First-principles data

m-hafnium dioxide, F-Y pair (Fᵢ–Y_{Hf}), charge -2, atom: F with 2 Hf at 2.18 to 2.26 Å, 7 O at 2.32 to 2.78 Å and 1 Y at 2.43 Å, part of the defect by r2SCAN ΔSCF (remark: such values missed their lab check, which had only other elements) -> F 1s BE shift referenced to the fluorine-on-oxygen defect with charge +1 -2.26 eV, initial-state component of the F 1s XPS chemical shift, referenced to fluorine substituting for oxygen in the +1 charge state -2.14 eV, final-state contribution to the F 1s core-level shift relative to F on the O site in charge state +1 -0.12 eV
monoclinic ZrO2 [P21/c], F on O's site next to Hf on Zr's site, charge +1, on the O site with 3 Zr at 2.05 to 2.16 Å, atom: F with 1 Hf at 2.15 Å, 2 Zr at 2.21 to 2.31 Å and 6 O at 2.51 to 2.78 Å, part of the defect by r2SCAN ΔSCF (remark: such values missed their lab check, which had only other elements) -> F 1s BE shift referenced to the fluorine-on-oxygen defect with charge +1 0.02 eV, initial-state component of the F 1s XPS chemical shift, referenced to fluorine substituting for oxygen in the +1 charge state 0.00 eV, final-state contribution to the F 1s core-level shift relative to F on the O site in charge state +1 0.02 eV
bare, unpassivated (0001) surface of the α polymorph of Al₂O₃, F atom (bonded to S; F-S 1.54 Å) of intact adsorbed SF4, adsorbate coverage of 0.73 per nm² by PBEsol ΔSCF on r2SCAN+rVV10 geometries (remark: not checked against measurements; partly dissociated, with a bond stretched by over 18%; at best metastable, as a reacted form is lower; less sure, as electrons probably drifted into a level that the hole pulls down) -> F 1s CLS (ref. F bonded to S in SF₄ gas, heavy-neighbour distance 1.56 Å) -1.34 eV
uncovered (110) face of molybdenum, F atom (bonded to C; F-C 1.34 Å; one of 3 alike) of intact adsorbed hexafluoroacetylacetone (enol), adsorbate coverage of 0.89 per nm² by RPBE ΔSCF on r2SCAN+rVV10 geometries (remark: not checked against measurements) -> core-level F 1s binding-energy shift (relative to F bonded to C in gaseous Hhfac, F-C 1.35 Å, after adding the adsorbate-free surface's work function) -2.13 eV
Ge(100)-2×1 surface saturated with H–Ge–Ge–SH dimers, all oriented the same way within a row, F atom (in F5W; bonded to W; F-W 1.88 Å; one of 4 alike) of the adsorbed product of the step S-H* + WF6 → S-WF5* + HF, adsorbate coverage of 0.78 per nm² by PBEsol ΔSCF on r2SCAN+rVV10 geometries (remark: not checked against measurements; the product may have lower forms; less sure, as electrons probably drifted into a level that the hole pulls down) -> F 1s binding energy shift relative to F bonded to W in gas-phase WF₆ -3.33 eV
hydrogen-terminated silicon (110) with one hydrogen atom on each outermost silicon atom, F atom (bonded to Si of the surface; accepting an H bond from N) of reacted NF3 (split into F2HN (with H from the slab, with no bond to the surface) and F (on Si)), adsorbate coverage of 0.80 per nm² by r2SCAN ΔSCF on r2SCAN+rVV10 geometries (remark: not checked against measurements; other products may be lower) -> F 1s binding energy shift relative to F bonded to N in gas-phase NF₃ -4.35 eV, initial-state contribution to the F 1s core-level shift relative to F bonded to N in gas-phase NF₃ -2.12 eV, F 1s core-level shift minus its initial-state part, relative to F bonded to N in gas-phase NF₃ -2.23 eV
bare TiN(100), F atom (bonded to C, and to Ti of the surface; one of 2 alike) of intact adsorbed CH2F2, coverage 0.86 per nm² by PBEsol ΔSCF on r2SCAN+rVV10 geometries (remark: not checked against measurements; the hole is probably overscreened in this small cell) -> F 1s binding energy shift relative to F bonded to C in gas-phase CH₂F₂ (work function of the adsorbate-free surface added) -2.10 eV
wurtzite ZnO(101̄0) fluorinated to 11.9 F/nm², F atom (in ClF; bonded to Cl) of reacted ClF3 (split into ClF2 (on O and Zn) and F (on Zn)), adsorbate coverage of 0.75 per nm² by HSE06 ΔSCF on r2SCAN+rVV10 geometries (remark: not checked against measurements; the surface is metastable, as it has a lower form; other products may be lower; less sure, as electrons probably drifted into a level that the hole pulls down) -> ΔBE F 1s vs. gaseous ClF₃ reference averaged over 3 F atoms bonded to Cl -0.01 eV
bare bixbyite In2O3(111), F atom (bonded to 3 In of the surface) of reacted WF6 (split into F5W (on In and O) and F (on In)), coverage 0.56 per nm² by r2SCAN ΔSCF on r2SCAN+rVV10 geometries (remark: not checked against measurements; other products may be lower) -> F 1s binding energy shift relative to F bonded to W in gas-phase WF₆ -3.76 eV, initial-state contribution to the F 1s core-level shift relative to F bonded to W in gas-phase WF₆ -2.18 eV, F 1s core-level shift minus its initial-state part, relative to F bonded to W in gas-phase WF₆ -1.58 eV
clean C54 TiSi₂(001) surface, F atom (bonded to Ti of the surface; one of 3 alike) of reacted hexafluorobutadiene (split into C4F3 (on Si and Ti) and 3 × F (on Ti)), adsorbate coverage of 0.64 per nm² by RPBE ΔSCF on r2SCAN+rVV10 geometries (remark: not checked against measurements; the thin slab distorts; the surface is metastable, as it has a lower form; other products may be lower) -> ΔEB(F 1s) + Φ(adsorbate-free surface), relative to the average over 6 F bonded to C in gaseous C₄F₆ -7.06 eV